formula & space group & method & energy above hull [meV/atom] & cohesive energy [eV/atom] & density [g/cm³] \\
\hline
C$_{18}$H$_{12}$N$_4$O$_4$ & P-1, triclinic & r²SCAN+rVV10 & 252 & 5.36 & 1.62 \\